First-principles data

1. tetragonal BaPbSn2O6 in P4/mmm, +0.8% [110] uniaxial strain: HSE06@PBE calculated min. direct gap 3.485 eV